First-principles data

Crystal & System & Functional & Electronic density of states near the Fermi level (within about 0.2 eV) [states/eV per atom] \\
\hline
ScAg8Zn2 & (110)-oriented slab, slab thickness of about 8 Å, indexed in the ordered cell, Ag atoms nearest the surface replaced with Cd & DFT-r2SCAN & 0.420 \\